r2SCAN+U gives In2 Ni1 O6 Sn1 [R3] a stiffness matrix element C15 of -1.4 GPa.